Simulation summary

Crystal, Symmetry, Case, Theory, Remark, "E_saddle,max − E_sub [eV]"
elemental tantalum (Ta), "Im3̄m, #229", Mn diffusing interstitially, r2SCAN, this method missed its lab check; a lower path may be missing, 3.14
zirconium (Zr), "P6₃/mmc, #194", Ru diffusing interstitially, PBEsol on r²SCAN geometries, the same calculation in r2SCAN missed its lab check, 0.90